Simulation summary

Within r²SCAN, a Pt dopant on a Hf site in HfZrO4 [Pc] (defect with net charge -2 in the polar orthorhombic polymorph, (001) planes occupied alternately by hafnium and zirconium) (remark: such values missed their lab check, which had only other elements) is found to have an initial-state ΔBE(Zr 3d) vs. defect-free crystal (single atom at r = 2.9 Å from defect center) of -0.21 eV, an initial-state ΔBE(Zr 3d) vs. defect-free crystal (single atom at r = 3.0 Å from defect center) of -0.24 eV, an initial-state ΔBE(Zr 3d) vs. defect-free crystal (single atom at r = 3.1 Å from defect center) of -0.26 eV, an initial-state ΔBE(Zr 3d) vs. defect-free crystal (single atom at r = 3.4 Å from defect center) of -0.25 eV, an initial-state ΔBE(Hf 4f) vs. defect-free crystal (single atom at r = 3.7 Å from defect center) of -0.49 eV and an initial-state Zr 3d core-level binding-energy shift relative to the perfect crystal (single atom 4.1 Å from the defect center, lower value of the 2 inequivalent sites at that distance) of -0.61 eV.